When ordered Cs0.5Rb0.5Cd0.5Zn0.5F3 [F-43m, No. 216] is calculated with CAM-B3LYP, the bulk modulus is 71 GPa.
We ran hybrid DFT (HSE06) on YScAg4 [C2/m, No. 12] (+1% biaxial strain in the (010) plane) and found that its volume is 20.4 Å³ per atom.